DFT results

With r2SCAN, we obtain for Ni2Co2Fe (I4mm) a minimum optical phonon frequency ω_min at the Γ point (imaginary modes negative) of 114.7 cm⁻¹.
With PBEsol, we obtain for InZnAg2 (I4/mmm) a minimum optical phonon frequency ω_min at the Γ point (imaginary modes negative) of 79.62 cm⁻¹.
With PBEsol, we obtain for Ni2PdCo3 (P-6m2) a minimum optical phonon frequency ω_min at the Γ point (imaginary modes negative) of 72.44 cm⁻¹.
Calculations on PdCoRh2Sc4 (R-3m) with PET-OMat-S (machine-learned potential) yield a minimum optical phonon frequency ω_min at the Γ point (imaginary modes negative) of 100.8 cm⁻¹.
With PBEsol, we obtain for Ni5Mn (Cmmm) a minimum optical phonon frequency ω_min at the Γ point (imaginary modes negative) of 192.3 cm⁻¹.
Calculations on Mg2SeTe (R-3m) with LDA yield a minimum optical phonon frequency ω_min at the Γ point (imaginary modes negative) of 82.40 cm⁻¹.
With rVV10, we obtain for CdSbO2F (P21/m) a minimum optical phonon frequency ω_min at the Γ point (imaginary modes negative) of -35.76 cm⁻¹.
Calculations on PtRh2Ir (P4/mmm) with PBEsol yield a minimum optical phonon frequency ω_min at the Γ point (imaginary modes negative) of 93.81 cm⁻¹.
With PBEsol, we obtain for AlInSe2 (Cc) a minimum optical phonon frequency ω_min at the Γ point (imaginary modes negative) of 36.86 cm⁻¹.
With PBEsol, we obtain for AlAu2Pd2 (I4/mmm) a minimum optical phonon frequency ω_min at the Γ point (imaginary modes negative) of 70.83 cm⁻¹.
Calculations on Sn2Au2CuAg (Immm) with PET-OMat-S (machine-learned potential) yield a minimum optical phonon frequency ω_min at the Γ point (imaginary modes negative) of 42.78 cm⁻¹.
Calculations on AlIn2NiIr2Ti3 (Amm2) with PBEsol yield a minimum optical phonon frequency ω_min at the Γ point (imaginary modes negative) of 86.89 cm⁻¹.
With PET-MAD-S 1.6 (machine-learned potential), we obtain for Ga2PdRu (P4/mmm) a minimum optical phonon frequency ω_min at the Γ point (imaginary modes negative) of 99.64 cm⁻¹.
Calculations on Pt2Y3Si3 (Cmcm) with MACE-MPA-0 (machine-learned potential) yield a minimum optical phonon frequency ω_min at the Γ point (imaginary modes negative) of 48.04 cm⁻¹.
Calculations on CdSn4Se5 (I4/mmm) with PET-OMat-S (machine-learned potential) yield a minimum optical phonon frequency ω_min at the Γ point (imaginary modes negative) of -35.33 cm⁻¹.
Calculations on Bi4Ti (C2/c) with PET-MAD-S 1.6 (machine-learned potential) yield a minimum optical phonon frequency ω_min at the Γ point (imaginary modes negative) of 30.02 cm⁻¹.
With PET-OMat-S (machine-learned potential), we obtain for Al2MgGeN4 (I-42m) a minimum optical phonon frequency ω_min at the Γ point (imaginary modes negative) of 277.5 cm⁻¹.
With PBEsol, we obtain for SrSiV2O8 (P-3) a minimum optical phonon frequency ω_min at the Γ point (imaginary modes negative) of 24.91 cm⁻¹.
Calculations on SnNiSc (F-43m) with PBEsol yield a minimum optical phonon frequency ω_min at the Γ point (imaginary modes negative) of 172.4 cm⁻¹.
With MACE-MPA-0 (machine-learned potential), we obtain for PtNiCu3 (Imm2) a minimum optical phonon frequency ω_min at the Γ point (imaginary modes negative) of 84.32 cm⁻¹.
Calculations on Pd3Ni2 (C2/c) with MEAM (force field) yield a minimum optical phonon frequency ω_min at the Γ point (imaginary modes negative) of 88.01 cm⁻¹.
With MEAM (force field), we obtain for TiPd7 (I4/mmm) a minimum optical phonon frequency ω_min at the Γ point (imaginary modes negative) of 95.06 cm⁻¹.
Calculations on MnIr2Te6 (C2/m) with PET-OMat-S (machine-learned potential) yield a minimum optical phonon frequency ω_min at the Γ point (imaginary modes negative) of 63.81 cm⁻¹.
With PBEsol, we obtain for Sr3Al2Sn4 (C2/m) a minimum optical phonon frequency ω_min at the Γ point (imaginary modes negative) of 39.72 cm⁻¹.
With PBEsol, we obtain for Pd6Ge2As (P-62m) a minimum optical phonon frequency ω_min at the Γ point (imaginary modes negative) of 67.72 cm⁻¹.
Calculations on Hf2ZrO (Pnna) with SevenNet-l3i5 (machine-learned potential) yield a minimum optical phonon frequency ω_min at the Γ point (imaginary modes negative) of 46.63 cm⁻¹.
Calculations on FeSc2C2 (C2/m) with SevenNet-l3i5 (machine-learned potential) yield a minimum optical phonon frequency ω_min at the Γ point (imaginary modes negative) of 106.8 cm⁻¹.
Calculations on WAlLaO6 (P312) with PET-OMat-S (machine-learned potential) yield a minimum optical phonon frequency ω_min at the Γ point (imaginary modes negative) of 105.1 cm⁻¹.
Calculations on GaIn4Ti5 (P4/mmm) with PBEsol yield a minimum optical phonon frequency ω_min at the Γ point (imaginary modes negative) of 54.20 cm⁻¹.
Calculations on ScGdSb (P4/nmm) with MACE-MPA-0 (machine-learned potential) yield a minimum optical phonon frequency ω_min at the Γ point (imaginary modes negative) of 53.20 cm⁻¹.
Calculations on NiHfGe2 (Pmn21) with MACE-MPA-0 (machine-learned potential) yield a minimum optical phonon frequency ω_min at the Γ point (imaginary modes negative) of 54.58 cm⁻¹.
With r2SCAN, we obtain for TlRbCsSb (Imm2) a minimum optical phonon frequency ω_min at the Γ point (imaginary modes negative) of 34.74 cm⁻¹.